r²SCAN run on intermetallic ScCoCuSn (#216) finished: bulk modulus K = 134 GPa
HSE run on TlCdCrI6 (P312) finished: calculated band-gap energy = 1.59 eV
HSE06+D3 run on C6H10S2 (P21/c), +1.5% biaxial strain in the (001) plane, other dimensions held finished: calculated minimum direct energy gap = 4.816 eV, direction-averaged hole mass m_h (harmonic mean) = 1.620 m₀
GGA-PBEsol run on Ti4AsSb2Bi (#10) finished: formation energy per atom = -0.43 eV/atom